DFT results

Within HSE06 + spin-orbit coupling, holes in Mg2TeSe in Cm is found to have a S (600 K, doping 1e+18 cm⁻³) of 660 μV/K, a S (600 K, doping 1e+19 cm⁻³) of 462 μV/K, a S (600 K, doping 1e+20 cm⁻³) of 265 μV/K and a S (600 K, doping 1e+21 cm⁻³) of 74 μV/K. Valence-band holes in Ge3Se2S in C2/m, #12 was studied in HSE06 + spin-orbit coupling, where its S (600 K, doping 1e+18 cm⁻³) equals 176 μV/K, its S (600 K, doping 1e+19 cm⁻³) equals 170 μV/K and its S (600 K, doping 1e+20 cm⁻³) equals 79 μV/K. Conduction-band electrons in SrCaMgAs2 in Cmc21, #36 was studied in HSE06 + spin-orbit coupling, where its S (600 K, doping 1e+18 cm⁻³) equals -480 μV/K, its S (600 K, doping 1e+19 cm⁻³) equals -285 μV/K and its S (600 K, doping 1e+20 cm⁻³) equals -117 μV/K. Within r²SCAN + spin-orbit coupling, electrons in SrZnO2 in Pnma is found to have a S (600 K, doping 1e+18 cm⁻³) of -447 μV/K, a S (600 K, doping 1e+19 cm⁻³) of -253 μV/K and a S (600 K, doping 1e+20 cm⁻³) of -94 μV/K. Within HSE06 + spin-orbit coupling, valence-band holes in Ag2SnTe2Se in Cmc21, #36 is found to have a S (600 K, doping 1e+18 cm⁻³) of 139 μV/K, a S (600 K, doping 1e+19 cm⁻³) of 396 μV/K, a S (600 K, doping 1e+20 cm⁻³) of 226 μV/K and a S (600 K, doping 1e+21 cm⁻³) of 77 μV/K. Conduction-band electrons in V2Te2O9 in Fdd2, #43 was studied in r²SCAN + spin-orbit coupling (remark: The electrons are so heavy that they may hop rather than move in bands, which the calculation assumes), where its S (600 K, doping 1e+18 cm⁻³) equals -784 μV/K, its S (600 K, doping 1e+19 cm⁻³) equals -585 μV/K, its S (600 K, doping 1e+20 cm⁻³) equals -387 μV/K and its S (600 K, doping 1e+21 cm⁻³) equals -188 μV/K. Within HSE06 + spin-orbit coupling, conduction-band electrons in olivine-type Ca2GeO4 is found to have a S (600 K, doping 1e+18 cm⁻³) of -483 μV/K, a S (600 K, doping 1e+19 cm⁻³) of -288 μV/K and a S (600 K, doping 1e+20 cm⁻³) of -118 μV/K. Within r²SCAN + spin-orbit coupling, electrons in HgBeSe2 in I-42d is found to have a S (600 K, doping 1e+18 cm⁻³) of -346 μV/K, a S (600 K, doping 1e+19 cm⁻³) of -165 μV/K and a S (600 K, doping 1e+20 cm⁻³) of -56 μV/K. Holes in C5H4Cl2Cu3N3 in P21/m was studied in HSE06 + spin-orbit coupling (remark: The holes are so heavy that they may hop rather than move in bands, which the calculation assumes), where its S (600 K, doping 1e+18 cm⁻³) equals 785 μV/K, its S (600 K, doping 1e+19 cm⁻³) equals 587 μV/K, its S (600 K, doping 1e+20 cm⁻³) equals 388 μV/K and its S (600 K, doping 1e+21 cm⁻³) equals 183 μV/K. Conduction-band electrons in CaZrO3 in R3c, #161 was studied in HSE06 + spin-orbit coupling, where its S (600 K, doping 1e+18 cm⁻³) equals -747 μV/K, its S (600 K, doping 1e+19 cm⁻³) equals -549 μV/K, its S (600 K, doping 1e+20 cm⁻³) equals -353 μV/K and its S (600 K, doping 1e+21 cm⁻³) equals -177 μV/K. Valence-band holes in Bi3InO7 in C2221, #20 was studied in HSE06 + spin-orbit coupling, where its S (600 K, doping 1e+18 cm⁻³) equals -93 μV/K, its S (600 K, doping 1e+19 cm⁻³) equals 22 μV/K, its S (600 K, doping 1e+20 cm⁻³) equals 348 μV/K and its S (600 K, doping 1e+21 cm⁻³) equals 192 μV/K. Within HSE06 + spin-orbit coupling, valence-band holes in PtBe5 in F-43m, #216 is found to have a S (600 K, doping 1e+18 cm⁻³) of 195 μV/K, a S (600 K, doping 1e+19 cm⁻³) of 300 μV/K, a S (600 K, doping 1e+20 cm⁻³) of 212 μV/K and a S (600 K, doping 1e+21 cm⁻³) of 69 μV/K. Within r²SCAN + spin-orbit coupling, electrons in Ge4SeS3 in Pm (remark: The undoped crystal's own electrons and holes change the coefficient by 10 μV/K or more up to 10¹⁸ per cm³ at 900 K, and the second set's often at heavier doping and lower temperature too. Those values hang on the gap, and on giving electrons and holes the same relaxation time. r2SCAN usually makes a gap too narrow. HSE06 gives these bands a gap of 1.05 eV) is found to have a S (600 K, doping 1e+18 cm⁻³) of -546 μV/K, a S (600 K, doping 1e+19 cm⁻³) of -350 μV/K, a S (600 K, doping 1e+20 cm⁻³) of -165 μV/K and a S (600 K, doping 1e+21 cm⁻³) of -74 μV/K. Within r²SCAN + spin-orbit coupling, holes in LuWO4Cl in P-1 is found to have a S (600 K, doping 1e+18 cm⁻³) of 749 μV/K, a S (600 K, doping 1e+19 cm⁻³) of 550 μV/K, a S (600 K, doping 1e+20 cm⁻³) of 352 μV/K and a S (600 K, doping 1e+21 cm⁻³) of 147 μV/K. Within r²SCAN + spin-orbit coupling, valence-band holes in RuBr3 in Pmmn, #59 (remark: The undoped crystal's own electrons and holes change the coefficient by 10 μV/K or more up to 10²⁰ per cm³ at 300 K, up to 10²¹ at 600 K and up to 10²¹ at 900 K, and the second set's often at heavier doping and lower temperature too. Those values, of which some even have their sign reversed, hang on the gap, and on giving electrons and holes the same relaxation time. r2SCAN usually makes a gap too narrow. HSE06 gives these bands a gap of 1.11 eV; The holes are so heavy that they may hop rather than move in bands, which the calculation assumes) is found to have a S (600 K, doping 1e+18 cm⁻³) of -118 μV/K, a S (600 K, doping 1e+19 cm⁻³) of -114 μV/K, a S (600 K, doping 1e+20 cm⁻³) of -78 μV/K and a S (600 K, doping 1e+21 cm⁻³) of 146 μV/K. Conduction-band electrons in YCu2InO4 in P-3m1, #164 was studied in HSE06 + spin-orbit coupling, where its S (600 K, doping 1e+18 cm⁻³) equals -518 μV/K, its S (600 K, doping 1e+19 cm⁻³) equals -322 μV/K and its S (600 K, doping 1e+20 cm⁻³) equals -139 μV/K. Electrons in LiSrN in P42/mmc was studied in r²SCAN + spin-orbit coupling (remark: The undoped crystal's own electrons and holes change the coefficient by 10 μV/K or more up to 10¹⁸ per cm³ at 900 K, and the second set's often at heavier doping and lower temperature too. Those values hang on the gap, and on giving electrons and holes the same relaxation time. r2SCAN usually makes a gap too narrow. HSE06 gives these bands a gap of 1.14 eV), where its S (600 K, doping 1e+18 cm⁻³) equals -417 μV/K, its S (600 K, doping 1e+19 cm⁻³) equals -229 μV/K and its S (600 K, doping 1e+20 cm⁻³) equals -81 μV/K. Conduction-band electrons in orthorhombic TiNiSi was studied in r²SCAN + spin-orbit coupling (remark: The undoped crystal's own electrons and holes change the coefficient by 10 μV/K or more up to 10²⁰ per cm³ at 300 K, up to 10²¹ at 600 K and up to 10²¹ at 900 K, and the second set's often at heavier doping and lower temperature too. Those values hang on the overlap, and on giving electrons and holes the same relaxation time. HSE06 gives these bands no gap), where its S (600 K, doping 1e+18 cm⁻³) equals -30 μV/K, its S (600 K, doping 1e+19 cm⁻³) equals -30 μV/K, its S (600 K, doping 1e+20 cm⁻³) equals -36 μV/K and its S (600 K, doping 1e+21 cm⁻³) equals -71 μV/K. Conduction-band electrons in ZnCrO4 in Cmcm, #63 was studied in HSE06 + spin-orbit coupling, where its S (600 K, doping 1e+18 cm⁻³) equals -734 μV/K, its S (600 K, doping 1e+19 cm⁻³) equals -536 μV/K, its S (600 K, doping 1e+20 cm⁻³) equals -341 μV/K and its S (600 K, doping 1e+21 cm⁻³) equals -167 μV/K. Valence-band holes in SrGaSn in P63/mmc, #194 was studied in r²SCAN + spin-orbit coupling (remark: The undoped crystal's own electrons and holes change the coefficient by 10 μV/K or more up to 10²¹ per cm³ at 300 K, up to 10²¹ at 600 K and up to 10²¹ at 900 K, and the second set's often at heavier doping and lower temperature too. Those values, of which some even have their sign reversed, hang on the overlap, and on giving electrons and holes the same relaxation time. r2SCAN can close a real gap. HSE06 gives these bands no gap), where its S (600 K, doping 1e+18 cm⁻³) equals -24 μV/K, its S (600 K, doping 1e+19 cm⁻³) equals -24 μV/K, its S (600 K, doping 1e+20 cm⁻³) equals -23 μV/K and its S (600 K, doping 1e+21 cm⁻³) equals -4 μV/K. Within HSE06 + spin-orbit coupling, holes in TaS3 in P21/m is found to have a S (600 K, doping 1e+18 cm⁻³) of 132 μV/K, a S (600 K, doping 1e+19 cm⁻³) of 472 μV/K, a S (600 K, doping 1e+20 cm⁻³) of 301 μV/K and a S (600 K, doping 1e+21 cm⁻³) of 110 μV/K. Within HSE06 + spin-orbit coupling, holes in BaSnF4 in P4/nmm is found to have a S (600 K, doping 1e+18 cm⁻³) of 792 μV/K, a S (600 K, doping 1e+19 cm⁻³) of 594 μV/K, a S (600 K, doping 1e+20 cm⁻³) of 395 μV/K and a S (600 K, doping 1e+21 cm⁻³) of 198 μV/K. Within r²SCAN + spin-orbit coupling, conduction-band electrons in Ca3Ga4O9 in Cmm2, #35 is found to have a S (600 K, doping 1e+18 cm⁻³) of -460 μV/K, a S (600 K, doping 1e+19 cm⁻³) of -266 μV/K and a S (600 K, doping 1e+20 cm⁻³) of -102 μV/K. Valence-band holes in ordered Mg0.5Cd0.5SnP2 in I-4, #82 was studied in HSE06 + spin-orbit coupling, where its S (600 K, doping 1e+18 cm⁻³) equals 639 μV/K, its S (600 K, doping 1e+19 cm⁻³) equals 442 μV/K, its S (600 K, doping 1e+20 cm⁻³) equals 254 μV/K and its S (600 K, doping 1e+21 cm⁻³) equals 98 μV/K. Within r²SCAN + spin-orbit coupling, electrons in PtSe2 in R-3m (remark: The undoped crystal's own electrons and holes change the coefficient by 10 μV/K or more up to 10¹⁹ per cm³ at 600 K and up to 10²⁰ at 900 K, and the second set's often at heavier doping and lower temperature too. Those values hang on the gap, and on giving electrons and holes the same relaxation time. r2SCAN usually makes a gap too narrow. HSE06 gives these bands a gap of 0.76 eV) is found to have a S (600 K, doping 1e+18 cm⁻³) of -327 μV/K, a S (600 K, doping 1e+19 cm⁻³) of -448 μV/K, a S (600 K, doping 1e+20 cm⁻³) of -280 μV/K and a S (600 K, doping 1e+21 cm⁻³) of -113 μV/K. Valence-band holes in ordered Ba0.5Ca0.5Te2 in P4/nbm, #125 was studied in r²SCAN + spin-orbit coupling (remark: The undoped crystal's own electrons and holes change the coefficient by 10 μV/K or more up to 10¹⁹ per cm³ at 600 K and up to 10¹⁹ at 900 K, and the second set's often at heavier doping and lower temperature too. Those values, of which some even have their sign reversed, hang on the gap, and on giving electrons and holes the same relaxation time. r2SCAN usually makes a gap too narrow. HSE06 gives these bands a gap of 0.80 eV), where its S (600 K, doping 1e+18 cm⁻³) equals 179 μV/K, its S (600 K, doping 1e+19 cm⁻³) equals 294 μV/K and its S (600 K, doping 1e+20 cm⁻³) equals 130 μV/K. Electrons in TiPdSi in Pnma was studied in r²SCAN + spin-orbit coupling (remark: The undoped crystal's own electrons and holes change the coefficient by 10 μV/K or more up to 10²⁰ per cm³ at 300 K, up to 10²¹ at 600 K and up to 10²¹ at 900 K, and the second set's often at heavier doping and lower temperature too. Those values, of which some even have their sign reversed, hang on the overlap, and on giving electrons and holes the same relaxation time. HSE06 gives these bands no gap), where its S (600 K, doping 1e+18 cm⁻³) equals 23 μV/K, its S (600 K, doping 1e+19 cm⁻³) equals 22 μV/K, its S (600 K, doping 1e+20 cm⁻³) equals 13 μV/K and its S (600 K, doping 1e+21 cm⁻³) equals -54 μV/K. Conduction-band electrons in CaAl2O(BO3)2 in R-3c, #167 was studied in HSE06 + spin-orbit coupling, where its S (600 K, doping 1e+18 cm⁻³) equals -503 μV/K, its S (600 K, doping 1e+19 cm⁻³) equals -307 μV/K and its S (600 K, doping 1e+20 cm⁻³) equals -128 μV/K. Within r²SCAN + spin-orbit coupling, holes in InTaO3 in C2/m is found to have a S (600 K, doping 1e+18 cm⁻³) of 745 μV/K, a S (600 K, doping 1e+19 cm⁻³) of 547 μV/K, a S (600 K, doping 1e+20 cm⁻³) of 348 μV/K and a S (600 K, doping 1e+21 cm⁻³) of 146 μV/K. Within r²SCAN + spin-orbit coupling, electrons in Ag2CdSnS4 in I-42m (remark: The undoped crystal's own electrons and holes change the coefficient by 10 μV/K or more up to 10¹⁸ per cm³ at 900 K, and the second set's often at heavier doping and lower temperature too. Those values hang on the gap, and on giving electrons and holes the same relaxation time. r2SCAN usually makes a gap too narrow. HSE06 gives these bands a gap of 1.31 eV) is found to have a S (600 K, doping 1e+18 cm⁻³) of -335 μV/K, a S (600 K, doping 1e+19 cm⁻³) of -158 μV/K and a S (600 K, doping 1e+20 cm⁻³) of -55 μV/K. Conduction-band electrons in CaZnSn in P63/mmc, #194 was studied in r²SCAN + spin-orbit coupling (remark: The undoped crystal's own electrons and holes change the coefficient by 10 μV/K or more up to 10²¹ per cm³ at 300 K, up to 10²¹ at 600 K and up to 10²¹ at 900 K, and the second set's often at heavier doping and lower temperature too. Those values hang on the overlap, and on giving electrons and holes the same relaxation time. r2SCAN can close a real gap. HSE06 gives these bands no gap), where its S (600 K, doping 1e+18 cm⁻³) equals -52 μV/K, its S (600 K, doping 1e+19 cm⁻³) equals -53 μV/K, its S (600 K, doping 1e+20 cm⁻³) equals -61 μV/K and its S (600 K, doping 1e+21 cm⁻³) equals -77 μV/K. Conduction-band electrons in Cs2AgSbCl6 double perovskite was studied in r²SCAN + spin-orbit coupling, where its S (600 K, doping 1e+18 cm⁻³) equals -578 μV/K, its S (600 K, doping 1e+19 cm⁻³) equals -381 μV/K, its S (600 K, doping 1e+20 cm⁻³) equals -192 μV/K and its S (600 K, doping 1e+21 cm⁻³) equals -54 μV/K.